Simulation summary

Ba$_2$SrCaTi$_4$O$_{12}$ in I4/mmm by PBEsol => cell volume per atom 12 Å3/atom